Simulation summary

[r2SCAN+rVV10] GeWO5 in Ima2: mass per unit volume = 6.03 g/cm³, energy above the convex hull of competing phases = 67 meV per atom, atomization energy per atom = 5.90 eV per atom
[r2SCAN+rVV10] triclinic Mn3SiBi2 in #2: formation energy from the elements = -0.15 eV per atom
[r2SCAN+rVV10] trigonal Mn2GeTaSe6 in #149 (remark: the magnetic order is undecided): maximum on-site magnetic moment = 4.41 μB, net magnetization = 0.04 T, magnitude of the spin polarisation P at the Fermi energy = 19 %, energetic preference for ferromagnetism over the lowest-lying alternative ordering = -77 meV per magnetic atom
[PBEsol+DMFT at 600 K, paramagnetic] orthorhombic MnTh2N3 in #71: DMFT instantaneous local magnetic moment = 3.09 μB, long-time μ_loc (DMFT) = 2.73 μB, DMFT bandgap Eg in the PM phase = 0.0 eV
[PBEsol+DMFT at 600 K with a fixed double counting] orthorhombic W3CrPt8 in #69, double counting: fixed, bands: pbesol, kelvin: 600: proportion of states on the magnetic ions at the poorer edge of the DMFT band gap, defined as 0 if the gap is absent or set by a broad band = 0.00 %
[r2SCAN+rVV10] monoclinic BiTeS4 in #5: formation energy from the elements = -0.13 eV per atom
[r2SCAN+rVV10] Ta2SiO7 in P-1: theoretical min. direct gap = 3.82 eV
[r2SCAN+rVV10] hexagonal Zn2S3 in #187: formation energy from the elements = -0.51 eV per atom